{"compound": "monoclinic F4 K1 La1", "space_group": "P2_1/m, monoclinic", "method": "r2SCANh", "calculated smallest direct band-gap energy E_g,dir [eV]": 8.74, "theoretical density [g/cm^3]": 4.42, "decomposition energy ΔE_d (compound minus competing phases) [meV/atom]": 23}